[r2SCAN meta-GGA] a-InGaZnO4 (cooling rate 270 K/ps), O atom (bonded to 4 In; to 4 In and 1 Zn without the defect; 3.49 Å from the defect) at interstitial H (charge -1; as H on metal; nearest metals Zn at 1.6 Å, Zn at 1.8 Å, In at 2.7 Å, Zn at 3.2 Å and Zn at 3.6 Å) (remark: not checked against measurements; a learned potential made the glass; the structure isn't a minimum in HSE06; usually not the lowest form at this charge; without the cell's charged background, about 0.2 eV higher per unit of positive charge; with the core hole its sign may differ): initial-state O 1s core-level shift (CLS) from the mean O binding energy in the defect-free film = -0.16 eV, change in the atom's initial-state O 1s binding energy on introducing the defect = -0.37 eV